Computed values

Task: estimate the PET-OMAD-S+D3(BJ) (machine-learned potential) result for a lead substitutional on gallium (PbGa) in GaIn₂P₂As (P3m1) (substitution level 1/4).
Answer: substitution energy 1.4 eV

Q: What does PET-OMAD-S (machine-learned potential) give for Se substituting for Sb in K3Au3Sb2 (R-3m) (1 in 8)?
A: The substitution energy is -0.4 eV.

Q: What does r2SCAN give for Ni substituting for Ru in RuB2 (Pmmn) (1 in 8)?
A: The substitution energy is 1.6 eV.

Q: What does PBE give for Al substituting for Si (site 2 of 3) in Pt4GeSi3 (Pm) (1 in 12) (remark: doubtful: it includes the strain energy of another functional's geometry)?
A: The substitution energy is -1.0 eV.